* Na5CoO2Te (No. 123): r²SCAN electron effective mass m* 0.76 m₀
* NaTlMgF6 (P42nm): r²SCAN Tl 6s PDOS per atom integrated over occupied states 0.6, centroid of the occupied Tl 6s PDOS (E_VBM = 0) -4.32 eV, Tl 6p PDOS per atom integrated over occupied states 0.5, centroid of the occupied Tl 6p PDOS (E_VBM = 0) -2.15 eV, F 2p PDOS per atom integrated over occupied states 5.7, centroid of the occupied F 2p PDOS (E_VBM = 0) -1.18 eV
* Mg3Rh4Sn (No. 166): r²SCAN E_f -0.62 eV/atom
* Ag7SbSe6 (No. 146): r²SCAN B0 54 GPa